Calculated properties

We ran r2SCAN on the (001) surface of AgAuF4 (I4/mcm) (ending in half a plane of Ag over 2 F) and found that its perpendicular relaxation of the outermost silver atoms away from the slab's central plane is -0.49 angstrom. When a (110) slab of Sc5Co4Ni intermetallic (P4/mmm) (top layer Sc5Co4Ni, then Sc5Co4Ni) is calculated with r2SCAN, the perpendicular relaxation of the outermost scandium atoms away from the slab's central plane is -0.01 angstrom, the perpendicular relaxation of the outermost cobalt atoms away from the slab's central plane is -0.14 angstrom and the perpendicular relaxation of the outermost nickel atoms away from the slab's central plane is -0.23 angstrom. When a (201) slab of barium palladium sulfide (BaPd2S4) (P21/m) (top layer S (out of 3 S), then S, 2 S (out of 3 S) and BaPd) is calculated with r2SCAN, the perpendicular relaxation of the outermost sulfur atoms away from the slab's central plane is -0.43 angstrom. When a (111) slab of Ti6ZnBi intermetallic (Pm-3) (top layer half a layer of Zn, then 3 Ti) is calculated with r2SCAN, the perpendicular relaxation of the outermost zinc atoms away from the slab's central plane is -0.44 angstrom. We ran r2SCAN+U on the (010) surface of Co(VO)2(PO4)2 (P21/c) (ending in half a plane of O over V) and found that its perpendicular relaxation of the outermost oxygen atoms away from the slab's central plane is -0.01 angstrom. We ran r2SCAN on the (111) surface of YOF (P21/c) (ending in F over O) and found that its perpendicular relaxation of the outermost fluorine atoms away from the slab's central plane is -0.15 angstrom. When a (0001) slab of hexagonal zirconium monophosphide (P63/mmc) (top layer half a layer of P, then Zr) is calculated with r2SCAN, the perpendicular relaxation of the outermost phosphorus atoms away from the slab's central plane is -0.11 angstrom. When a (10-11) slab of sodium holmium selenide (NaHoSe2) (R-3m) (top layer half a layer of Na, then Se) is calculated with r2SCAN+rVV10, the perpendicular relaxation of the outermost sodium atoms away from the slab's central plane is -0.22 angstrom. We ran r2SCAN+rVV10 on a (103) slab of InSbSe3 (Pnma) (top layer half a layer of Se, then Se, In, Sb, Se, Sb, InSe, half a layer of Se and Se) and found that its perpendicular relaxation of the outermost selenium atoms away from the slab's central plane is -1.96 angstrom. When a (1-10) slab of FeVO4·H2O (P-1) (top layer H (out of H2O), then OH (out of H2O) and O) is calculated with r2SCAN+U, the perpendicular relaxation of the outermost hydrogen atoms away from the slab's central plane is -0.02 angstrom. We ran r2SCAN on a (10-11) slab of palladium thallium sulfide (Pd3Tl2S2) (R-3m) (top layer half a layer of PdTl, then S) and found that its perpendicular relaxation of the outermost thallium atoms away from the slab's central plane is -0.10 angstrom and its perpendicular relaxation of the outermost palladium atoms away from the slab's central plane is -0.27 angstrom. We ran r2SCAN on a (001) slab of Y6P2TeSe3 (C2/m) (top layer half a layer of Te, then Y) and found that its perpendicular relaxation of the outermost tellurium atoms away from the slab's central plane is 0.30 angstrom. We ran r2SCAN on a (011) slab of TaW2Mo intermetallic (Immm) (top layer half a layer of Mo, then W) and found that its perpendicular relaxation of the outermost molybdenum atoms away from the slab's central plane is -0.19 angstrom. We ran r2SCAN on a (110) slab of barium monosilicide (BaSi) (Cmcm) (top layer Ba, then Si) and found that its perpendicular relaxation of the outermost barium atoms away from the slab's central plane is 0.03 angstrom. We ran r2SCAN on the (010) surface of orthorhombic LaYO3 (Pnma) (ending in half a plane of LaO over O) and found that its perpendicular relaxation of the outermost lanthanum atoms away from the slab's central plane is 0.04 angstrom and its perpendicular relaxation of the outermost oxygen atoms away from the slab's central plane is -0.08 angstrom. When a (001) slab of wilkmanite (trinickel tetraselenide) (top layer Se, then Ni) is calculated with r2SCAN, the perpendicular relaxation of the outermost selenium atoms away from the slab's central plane is 0.04 angstrom.